We ran r²SCAN-D4/SMD//B3LYP-D4 on the aqueous cleavage of the Si-Si bond of SiH2F-SiH3 (a cluster model of silicon) by F⁻ with NH4⁺ (3 further explicit waters, etchant at 1 mol/L, its parts already together, associative path) (remark: this method missed its lab check) and found that its free energy of the pre-reaction complex with respect to the isolated reactants at 25 °C is 24.5 kJ mol⁻¹, its free-energy difference at 25 °C (first intermediate, an adduct, minus separated reactants) is 1.6 kJ mol⁻¹, its Gibbs energy of the second transition state relative to the separated reactants (Si-O forms and Si-Si breaks, 25 °C) is 66.5 kJ/mol, its ΔG of the second intermediate vs. separated reactants (bond broken, new group bound to the center, 25 °C) is 51.3 kJ mol⁻¹, its relative free energy of TS3 (2 H transfers, 25 °C, isolated reactants = 0) is 48.7 kJ mol⁻¹ and its relative Gibbs energy of the post-reaction complex (25 °C, separated reactants as zero) is -99.2 kJ mol⁻¹.
We ran LC-ωPBE-D3(BJ)/SMD//B3LYP-D4 on the aqueous Zr(OH)3-OZr(OH)3 + HF2⁻ reaction (Zr–O cleavage, ZrO2 cluster model) (6 additional explicit water molecules, 1 M etchant, pathway in which the metal first binds the incoming group) (remark: this method missed its lab check; includes the metal's uptake of water; the metal may hold too few waters; forms with a further bridge, which can be much lower, were left out) and found that its free energy of the pre-reaction complex with respect to the isolated reactants at 25 °C is -103.7 kJ mol⁻¹, its Gibbs energy of activation Δ‡G for TS1 measured from the isolated reactants (formation of the Zr-F bond, 25 °C) is -71.1 kJ mol⁻¹, its relative free energy ΔG of IM1 at 25 °C (bond still intact, new ligand other than water at the metal centre, separated reactants taken as zero) is -131.6 kJ mol⁻¹, its ΔG(separated reactants → transition state 2) for forming the Zr–F bond at 25 °C is -99.3 kJ mol⁻¹, its Gibbs free energy of the second intermediate (bond intact, new non-water ligand on the metal) relative to the separated reactants at 25 °C is -156.4 kJ mol⁻¹ and its Gibbs energy of the third transition state relative to the separated reactants (Zr-O forms and Zr-O breaks, 25 °C) is -96.7 kJ/mol.
We ran ωB97M-V/SMD//B3LYP-D4 on the aqueous cleavage of the Sc-N bond of Sc(OH)F(H2O)-NHSc(OH)2(H2O) (a cluster model of ScN) by HCl (3 further explicit waters, etchant at 1 mol/L, its parts already together, a path on which the metal first binds the new group) (remark: this method missed its lab check; includes the metal's uptake of water; the metal may hold too few waters; forms with a further bridge, which can be much lower, were left out) and found that its free energy of the pre-reaction complex with respect to the isolated reactants at 25 °C is -132.7 kJ mol⁻¹, its Gibbs energy of activation Δ‡G for TS1 measured from the isolated reactants (formation of the Sc-Cl bond, 25 °C) is -100.0 kJ mol⁻¹, its Gibbs free energy of the intermediate (bond intact, new non-water ligand on the metal) relative to the separated reactants at 25 °C is -142.0 kJ mol⁻¹, its relative Gibbs energy of TS2 (Sc-N cleavage and H transfer, 25 °C, separated reactants = 0) is -87.7 kJ mol⁻¹ and its relative Gibbs energy of the post-reaction complex (25 °C, separated reactants as zero) is -191.1 kJ mol⁻¹.
We ran LC-ωPBE-D3(BJ)/SMD//B3LYP-D4 on low-k OSG hydrolysis in water with NH3 assisting (cluster Si(OSiH3)(CH3)2-OSiH3, Si-O bond broken) (3 extra explicit H2O, [etchant] = 1 M, associative pathway) (remark: this method missed its lab check) and found that its free energy of the pre-reaction complex with respect to the isolated reactants at 25 °C is 32.5 kJ mol⁻¹, its free energy of TS1 (Si–O formation with H transfer) relative to the isolated reactants at 25 °C is 75.5 kJ mol⁻¹, its Gibbs free energy of the intermediate (adduct) relative to the separated reactants at 25 °C is 76.2 kJ mol⁻¹, its Gibbs energy at 25 °C of the second transition state, where the silicon–oxygen bond breaks, referenced to infinitely separated reactants is 89.1 kJ mol⁻¹ and its relative Gibbs energy of the post-reaction complex (25 °C, separated reactants as zero) is 32.5 kJ mol⁻¹.
We ran r²SCAN-D4/SMD//B3LYP-D4 on the wet-etch step in which aqueous F⁻ breaks the Ta-O bond of the Ta2O5 cluster model TaO(OH)2-OTaO(OH)2 (3 additional explicit water molecules, 1 M etchant, pathway in which the metal first binds the incoming group) (remark: this method missed its lab check; includes the metal's uptake of water; the metal may hold too few waters; forms with a further bridge, which can be much lower, were left out) and found that its free energy of the pre-reaction complex with respect to the isolated reactants at 25 °C is -68.5 kJ mol⁻¹, its Gibbs energy of activation Δ‡G for TS1 measured from the isolated reactants (formation of the Ta-F bond, 25 °C) is -59.9 kJ mol⁻¹, its Gibbs free energy of the intermediate (bond intact, new non-water ligand on the metal) relative to the separated reactants at 25 °C is -114.4 kJ mol⁻¹ and its Gibbs energy at 25 °C of the second transition state, where the tantalum–oxygen bond breaks, referenced to infinitely separated reactants is -54.7 kJ mol⁻¹.
We ran DLPNO-CCSD(T)/CBS//B3LYP-D4 plus ωB97M-V/SMD solvation on SiH2(SiH3)-H + F⁻ + NH4⁺ (aq), Si-H bond cleavage (Si cluster) (associative reaction path, 1 M etchant as a preformed complex, 3 added explicit waters) (remark: this method missed its lab check) and found that its free energy of the pre-reaction complex with respect to the isolated reactants at 25 °C is 32.8 kJ mol⁻¹, its Gibbs energy of activation Δ‡G for TS1 measured from the isolated reactants (formation of the Si-F bond, 25 °C) is 74.8 kJ mol⁻¹, its Gibbs free energy of the intermediate (adduct) relative to the separated reactants at 25 °C is 71.2 kJ mol⁻¹, its ΔG‡ of TS2 (Si–H scission with H transfer, 25 °C) measured from the separated reactants is 98.8 kJ mol⁻¹ and its relative Gibbs energy of the post-reaction complex (25 °C, separated reactants as zero) is -10.9 kJ mol⁻¹.
When the aqueous cleavage of the Si-N bond of Si(NH2)(OH)2-N(SiH3)2 (a cluster model of silicon nitride) by two HF (3 further explicit waters, etchant at 1 mol/L, its parts already together, associative path) is calculated with PBE0-D3(BJ)/SMD//B3LYP-D4 (remark: this method missed its lab check), the free energy of the pre-reaction complex with respect to the isolated reactants at 25 °C is -15.3 kJ mol⁻¹, the Gibbs energy of activation Δ‡G for TS1 measured from the isolated reactants (formation of the Si-F bond, 25 °C) is 13.1 kJ mol⁻¹, the free-energy difference at 25 °C (first intermediate, an adduct, minus separated reactants) is -22.7 kJ mol⁻¹, the Gibbs free energy of TS2 (Si–F bond formation with H transfer) relative to the separated reactants at 25 °C is 13.3 kJ mol⁻¹, the Gibbs free energy of the second intermediate (adduct) relative to the separated reactants at 25 °C is -3.6 kJ mol⁻¹ and the relative free energy of TS3 (2 H transfers, 25 °C, isolated reactants = 0) is -2.7 kJ mol⁻¹.
When the aqueous cleavage of the Si-O bond of Si(OSiH3)(OH)F-OSiH3 (a cluster model of SiO2) by water (helped by NH3) (3 further explicit waters, etchant at 1 mol/L, associative path) is calculated with r²SCAN-D4/SMD//B3LYP-D4 (remark: this method missed its lab check), the free energy of the pre-reaction complex with respect to the isolated reactants at 25 °C is -6.0 kJ mol⁻¹, the free energy of TS1 (Si–O formation with H transfer) relative to the isolated reactants at 25 °C is 39.0 kJ mol⁻¹, the Gibbs free energy of the intermediate (adduct) relative to the separated reactants at 25 °C is 0.7 kJ mol⁻¹, the Gibbs energy at 25 °C of the second transition state, where the silicon–oxygen bond breaks, referenced to infinitely separated reactants is 38.2 kJ mol⁻¹ and the relative Gibbs energy of the post-reaction complex (25 °C, separated reactants as zero) is 1.9 kJ mol⁻¹.
We ran ωB97M-V/SMD//B3LYP-D4 on the aqueous cleavage of the In-N bond of In(OH)2(H2O)-NHIn(OH)2(H2O) (a cluster model of InN) by H2O2 (keeping its O-O bond) (3 further explicit waters, etchant at 1 mol/L, a path on which the metal first binds the new group) (remark: this method missed its lab check; includes the metal's uptake of water; the metal may hold too few waters; forms with a further bridge, which can be much lower, were left out) and found that its free energy of the pre-reaction complex with respect to the isolated reactants at 25 °C is -39.1 kJ mol⁻¹, its free energy of TS1 (In–O formation with H transfer) relative to the isolated reactants at 25 °C is -16.1 kJ mol⁻¹, its Gibbs free energy of the intermediate (bond intact, new non-water ligand on the metal) relative to the separated reactants at 25 °C is -36.4 kJ mol⁻¹, its Gibbs energy at 25 °C of the second transition state, where the indium–nitrogen bond breaks, referenced to infinitely separated reactants is 20.6 kJ mol⁻¹ and its relative Gibbs energy of the post-reaction complex (25 °C, separated reactants as zero) is -48.6 kJ mol⁻¹.
We ran PBE0-D3(BJ)/SMD//B3LYP-D4 on the wet-etch step in which HF in water breaks the Ge-O bond of the GeO2 cluster model Ge(OH)3-OGe(OH)3 (2 extra explicit H2O, [etchant] = 1 M, associative pathway) (remark: this method missed its lab check) and found that its free energy of the pre-reaction complex with respect to the isolated reactants at 25 °C is 9.5 kJ mol⁻¹, its free energy of TS1 (Ge–F formation with H transfer) relative to the isolated reactants at 25 °C is 40.3 kJ mol⁻¹, its free-energy difference at 25 °C (first intermediate, an adduct, minus separated reactants) is 24.8 kJ mol⁻¹, its Gibbs free energy of the second intermediate (adduct) relative to the separated reactants at 25 °C is 16.7 kJ mol⁻¹ and its relative Gibbs energy of the post-reaction complex (25 °C, separated reactants as zero) is 10.6 kJ mol⁻¹.
When the wet-etch step in which HF in water breaks the Si-O bond of the SiO2 cluster model SiF3-OSi(OH)3 (no added explicit waters, c(etchant) = 1 mol dm⁻³, via an associative pathway) is calculated with r²SCAN-D4/SMD//B3LYP-D4 (remark: this method missed its lab check), the free energy of the pre-reaction complex with respect to the isolated reactants at 25 °C is 5.4 kJ mol⁻¹, the free energy of TS1 (Si–F formation with H transfer) relative to the isolated reactants at 25 °C is 91.7 kJ mol⁻¹, the Gibbs free energy of the intermediate (adduct) relative to the separated reactants at 25 °C is 11.7 kJ mol⁻¹ and the relative Gibbs energy of the post-reaction complex (25 °C, separated reactants as zero) is 11.5 kJ mol⁻¹.
We ran DLPNO-CCSD(T)/CBS//B3LYP-D4 plus ωB97M-V/SMD solvation on Si-Cl scission by HF2⁻ (aq., Si(SiH3)3-Cl cluster for post-halogen-etch Si) (no added explicit waters, c(etchant) = 1 mol dm⁻³, via an associative pathway) (remark: this method missed its lab check; with so few waters the separated reactants lie too high, so the etchant seems too reactive) and found that its free energy of the pre-reaction complex with respect to the isolated reactants at 25 °C is 28.0 kJ mol⁻¹, its Gibbs free energy of the intermediate (adduct) relative to the separated reactants at 25 °C is -19.2 kJ mol⁻¹ and its relative Gibbs energy of the post-reaction complex (25 °C, separated reactants as zero) is -33.5 kJ mol⁻¹.
We ran r²SCAN-D4/SMD//B3LYP-D4 on Si(NH2)2F-N(SiH3)2 + HO2⁻ (O-O intact) in aqueous solution, Si-N bond cleavage (silicon nitride cluster model) (3 extra explicit H2O, [etchant] = 1 M, associative pathway) (remark: this method missed its lab check) and found that its free energy of the pre-reaction complex with respect to the isolated reactants at 25 °C is 11.6 kJ mol⁻¹, its free energy of TS1 (Si–O formation with H transfer) relative to the isolated reactants at 25 °C is 34.3 kJ mol⁻¹, its free-energy difference at 25 °C (first intermediate, an adduct, minus separated reactants) is -14.7 kJ mol⁻¹, its free energy of the hydrogen-transfer transition state TS2 with respect to the isolated reactants at 25 °C is -10.9 kJ mol⁻¹, its Gibbs free energy of the second intermediate (adduct) relative to the separated reactants at 25 °C is -13.6 kJ mol⁻¹ and its Gibbs energy ΔG at 25 °C of the third TS referenced to the separated reactants (Si–O bond formation accompanied by 2 hydrogen transfers) is 19.8 kJ mol⁻¹.
We ran r²SCAN-D4/SMD//B3LYP-D4 on the aqueous-phase reaction of HF and CH3COOH with the silicon cluster model SiH(SiH3)2-SiH3 that breaks the Si–Si bond (associative reaction path, 1 M etchant as a preformed complex, 3 added explicit waters) (remark: this method missed its lab check) and found that its free energy of the pre-reaction complex with respect to the isolated reactants at 25 °C is 25.1 kJ mol⁻¹.
We ran r²SCAN-D4/SMD//B3LYP-D4 on the Si–N bond-breaking reaction between HF and SiF3-N(SiH3)2 (silicon nitride in the cluster approximation) under aqueous conditions (no added explicit waters, c(etchant) = 1 mol dm⁻³, via an associative pathway) (remark: this method missed its lab check) and found that its free energy of the pre-reaction complex with respect to the isolated reactants at 25 °C is 22.6 kJ mol⁻¹, its free energy of TS1 (Si–F formation with H transfer) relative to the isolated reactants at 25 °C is 85.1 kJ mol⁻¹, its Gibbs free energy of the intermediate (adduct) relative to the separated reactants at 25 °C is -28.3 kJ mol⁻¹, its Gibbs energy at 25 °C of the second transition state, where the silicon–nitrogen bond breaks, referenced to infinitely separated reactants is -23.4 kJ mol⁻¹ and its relative Gibbs energy of the post-reaction complex (25 °C, separated reactants as zero) is -27.4 kJ mol⁻¹.
When hydrolysis of SiF3–NHBH2 (a cluster mimicking SiBN) at the Si–N bond promoted by H3PO4(aq) (3 extra explicit H2O, [etchant] = 1 M, associative pathway) is calculated with r²SCAN-D4/SMD//B3LYP-D4 (remark: this method missed its lab check), the free energy of the pre-reaction complex with respect to the isolated reactants at 25 °C is 21.9 kJ mol⁻¹, the free-energy difference at 25 °C (first intermediate, an adduct, minus separated reactants) is 12.7 kJ mol⁻¹, the free energy of the hydrogen-transfer transition state TS2 with respect to the isolated reactants at 25 °C is 10.8 kJ mol⁻¹, the Gibbs free energy of the second intermediate (adduct) relative to the separated reactants at 25 °C is 6.0 kJ mol⁻¹, the free energy of the H-transfer transition state TS3 relative to the isolated reactants at 25 °C is 52.2 kJ mol⁻¹ and the ΔG(INT3, adduct) vs. separated reactants at 25 °C is 22.1 kJ mol⁻¹.
When the aqueous cleavage of the Si-O bond of Si-OH at a corner of the cage Si4O6, whose other corners bear H (a cluster model of SiO2) by water (helped by H3PO4) (3 extra explicit H2O, [etchant] = 1 M, associative pathway) is calculated with r²SCAN-D4/SMD//B3LYP-D4 (remark: this method missed its lab check), the free energy of the pre-reaction complex with respect to the isolated reactants at 25 °C is 8.1 kJ mol⁻¹, the Gibbs energy of activation Δ‡G for TS1 measured from the isolated reactants (formation of the Si-O bond, 25 °C) is 44.8 kJ mol⁻¹, the free-energy difference at 25 °C (first intermediate, an adduct, minus separated reactants) is 32.4 kJ mol⁻¹, the ΔG(INT3, adduct) vs. separated reactants at 25 °C is 32.3 kJ mol⁻¹, the Gibbs free energy of the fourth transition state (Si-O bond cleavage) relative to the separated reactants at 25 °C is 43.6 kJ mol⁻¹ and the relative Gibbs energy of the post-reaction complex (25 °C, separated reactants as zero) is 11.4 kJ mol⁻¹.
We ran PBE0-D3(BJ)/SMD//B3LYP-D4 on Si–Ge bond cleavage in SiH(GeH3)2-GeH3 (a cluster model of SiGe) by HF together with H3O⁺ in aqueous solution (microsolvated by 3 additional H2O, c(preassociated etchant) = 1 mol/L, direct path without an adduct) (remark: this method missed its lab check) and found that its free energy of the pre-reaction complex with respect to the isolated reactants at 25 °C is 28.5 kJ mol⁻¹, its Gibbs free energy of the transition state (Si–F formation, Si–Ge cleavage, 3 H transfers) relative to the separated reactants at 25 °C is 143.7 kJ mol⁻¹ and its relative Gibbs energy of the post-reaction complex (25 °C, separated reactants as zero) is -13.3 kJ mol⁻¹.
We ran ωB97M-V/C-PCM//B3LYP-D4 on the aqueous cleavage of the Zn-O bond of Zn(OH)(H2O)2-OZn(OH)(H2O)2 (a cluster model of an oxide of In, Ga, Zn or Sn, such as IGZO or ITO) by two HF (reactants plus 3 explicit H2O, preformed etchant complex conc. 1 M, incoming group attaches to the metal first) (remark: this method missed its lab check; includes the metal's uptake of water; the metal may hold too few waters; forms with a further bridge, which can be much lower, were left out) and found that its free energy of the pre-reaction complex with respect to the isolated reactants at 25 °C is -73.2 kJ mol⁻¹, its Gibbs energy of activation Δ‡G for TS1 measured from the isolated reactants (formation of the Zn-F bond, 25 °C) is -62.7 kJ mol⁻¹, its relative free energy ΔG of IM1 at 25 °C (bond still intact, new ligand other than water at the metal centre, separated reactants taken as zero) is -90.1 kJ mol⁻¹, its ΔG(separated reactants → transition state 2) for forming the Zn–F bond at 25 °C is -57.7 kJ mol⁻¹, its Gibbs free energy of the second intermediate (bond intact, new non-water ligand on the metal) relative to the separated reactants at 25 °C is -88.3 kJ mol⁻¹ and its free energy of the H-transfer transition state TS3 relative to the isolated reactants at 25 °C is -42.5 kJ mol⁻¹.
We ran r²SCAN-D4/SMD//B3LYP-D4 on aqueous H2O2 oxidation, with NH3 participating, of the Ge–Si bond in a cluster mimicking SiGe (GeH3-SiH3) (3 extra explicit H2O, preassociated etchant at 1 mol/L, multistep oxidation) (remark: this method missed its lab check) and found that its free energy of the pre-reaction complex with respect to the isolated reactants at 25 °C is 28.6 kJ mol⁻¹, its Gibbs energy of activation Δ‡G for TS1 measured from the isolated reactants (formation of the Si-O bond, 25 °C) is 54.0 kJ mol⁻¹, its Gibbs energy of the uncleaved intermediate referenced to infinitely separated reactants at 25 °C is 47.7 kJ mol⁻¹, its Gibbs energy of the second transition state relative to the separated reactants (Ge-O forms, Ge-Si breaks, O-O breaks and H transfer, 25 °C) is 47.7 kJ/mol and its relative Gibbs energy of the post-reaction complex (25 °C, separated reactants as zero) is -396.9 kJ mol⁻¹.
When the wet-etch step in which HF in water breaks the Mo-O bond of the MoO3 cluster model MoO2(OH)-OMoO2OH (2 additional explicit water molecules, 1 M etchant, pathway in which the metal first binds the incoming group) is calculated with PBE0-D3(BJ)/SMD//B3LYP-D4 (remark: this method missed its lab check; includes the metal's uptake of water; the metal may hold too few waters; forms with a further bridge, which can be much lower, were left out), the free energy of the pre-reaction complex with respect to the isolated reactants at 25 °C is 20.4 kJ mol⁻¹, the free energy of TS1 (Mo–F formation with H transfer) relative to the isolated reactants at 25 °C is 31.3 kJ mol⁻¹, the Gibbs free energy of the intermediate (bond intact, new non-water ligand on the metal) relative to the separated reactants at 25 °C is -11.3 kJ mol⁻¹, the relative Gibbs energy of TS2 (Mo-O cleavage and H transfer, 25 °C, separated reactants = 0) is 34.6 kJ mol⁻¹ and the relative Gibbs energy of the post-reaction complex (25 °C, separated reactants as zero) is 15.6 kJ mol⁻¹.
We ran PBE0-D3(BJ)/SMD//B3LYP-D4 on the attack of HF2⁻ on Si(OH)3-OHf(OH)3 (a cluster representing hafnium silicate) that breaks the Si–O bond in water (3 extra explicit H2O, [etchant] = 1 M, associative pathway) (remark: this method missed its lab check; includes the metal's uptake of water; the metal may hold too few waters; forms with a further bridge, which can be much lower, were left out) and found that its free energy of the pre-reaction complex with respect to the isolated reactants at 25 °C is -48.1 kJ mol⁻¹.
When the aqueous cleavage of the Ge-F bond of Ge(OH)3-F by F⁻ (3 extra explicit H2O, [etchant] = 1 M, associative pathway) is calculated with ωB97M-V/SMD//B3LYP-D4 (remark: this method missed its lab check), the free energy of the pre-reaction complex with respect to the isolated reactants at 25 °C is 9.2 kJ mol⁻¹, the Gibbs energy of activation Δ‡G for TS1 measured from the isolated reactants (formation of the Ge-F bond, 25 °C) is 20.9 kJ mol⁻¹, the Gibbs free energy of the intermediate (adduct) relative to the separated reactants at 25 °C is -19.4 kJ mol⁻¹, the Gibbs energy at 25 °C of the second transition state, where the germanium–fluorine bond breaks, referenced to infinitely separated reactants is 17.6 kJ mol⁻¹ and the relative Gibbs energy of the post-reaction complex (25 °C, separated reactants as zero) is 10.2 kJ mol⁻¹.
We ran PBE0-D3(BJ)/SMD//B3LYP-D4 on acidic Si–Ge hydrolysis (cluster: SiH(GeH3)2-GeH3, model for: SiGe, etchant: aq. H3O⁺) (microsolvated by 3 additional H2O, c(etchant) = 1 mol/L, direct path without an adduct) (remark: this method missed its lab check; probably too high, as the hydronium must stay beside the bond) and found that its free energy of the pre-reaction complex with respect to the isolated reactants at 25 °C is 30.4 kJ mol⁻¹, its Gibbs free energy of the transition state (Si–O formation, Si–Ge cleavage, 2 H transfers) relative to the separated reactants at 25 °C is 170.7 kJ mol⁻¹ and its relative Gibbs energy of the post-reaction complex (25 °C, separated reactants as zero) is 9.5 kJ mol⁻¹.